Simulation summary

According to r²SCAN+D3(BJ), α-Bi2SeO5 (space group Aem2) (+3% biaxial strain in the (001) plane) has a longest Se–neighbour distance in the first coordination sphere of 1.725 Å and a strain perpendicular to the (001) plane of -1.521 %.
At the r²SCAN level, Pb5Se3Te2 (space group Immm) (at 2 GPa) shows a longest Se–neighbour distance in the first coordination sphere of 3.141 Å and a volume change of -3.859 %.